When Co3FeSe4S4 (C2/m) is calculated with rVV10, the magnetic moment per atom is 0.12 Bohr magnetons per atom. We ran PBEsol on a two-dimensional structure of Cl1 Cr1 O1 (ΔL/L$_{0}$ = +1% along the in-plane direction orthogonal to a shortest lattice vector, other dimensions clamped) and found that its magnetic moment per atom is 1.00 Bohr magnetons per atom. When Al6 Co1 (R-3m) (alternating spin-up and spin-down (0001) planes) is calculated with r²SCAN, the magnetic moment per atom is 0.00 Bohr magnetons per atom. We ran PBEsol on Co1 Li4 Y5 (P4/mmm) and found that its magnetic moment per atom is 0.07 Bohr magnetons per atom.